DFT results

| Crystal | System | Theory | Remark | Total-energy difference E_tot − E_tot(polar) [meV per 10-atom cell] |
|---|---|---|---|---|
| a CuInP2S6-type monolayer of CuInP2Se6 | at -2% biaxial strain, in a form with the mobile ion in the middle plane, moved towards the other metal, on the polar form's lattice | r2SCAN+rVV10 | not checked against measurements | 46.71 |
| CuInP2S6-type monolayer of CuSbP2S6 | with no polar displacement, on the polar form's lattice | DFT-LDA | not checked against measurements | 179.56 |
| CuInP2S6-type monolayer of AgScP2Se6 | with no polar displacement, on the polar form's lattice | r2SCAN+rVV10 | not checked against measurements; it has no polar well | 0.0 |
| CuInP2S6-type monolayer of CuLaP2Se6 | paraelectric reference structure, own optimized lattice constants | DFT (r2SCAN) | not checked against measurements | 165.75 |